First-principles data

| compound | space group | method | result |
|---|---|---|---|
| Ba2SrTi3O9 | Cmm2 | HSE06 hybrid DFT | clamped-ion dielectric permittivity ε(∞) 5.01; refraction index 2.24; optical birefringence 0.082; sub-bandgap reflectance 0.146; optical polarizability 25.8 Å³ per formula unit |
| barium manganese zirconium oxide Ba3Mn2ZrO9 | P63/mmc | r²SCAN+U and HSE06 | clamped-ion dielectric permittivity ε(∞) 4.97; ionic dielectric constant 17.3; refraction index 2.23; optical birefringence 0.147; sub-bandgap reflectance 0.145; optical polarizability 27.2 Å³ per formula unit |
| Ti2RuPdSb2 | I-42d | HSE06 hybrid DFT | clamped-ion dielectric permittivity ε(∞) 17.4; refraction index 4.17; optical birefringence 0.023; sub-bandgap reflectance 0.376; optical polarizability 23.4 Å³ per formula unit |
| BaSrAuP | F-43m | HSE06 hybrid DFT | clamped-ion dielectric permittivity ε(∞) 14.9; refraction index 3.86; optical birefringence 0.000; sub-bandgap reflectance 0.347; optical polarizability 22.0 Å³ per formula unit |